Computed values

* Ba<sub>3</sub>Si<sub>2</sub>P<sub>4</sub> in C2/c, for T = 600 K: r2SCAN+rVV10 50% thermal conductivity accumulation frequency 38 cm^-1, 90% thermal conductivity accumulation frequency 130 cm^-1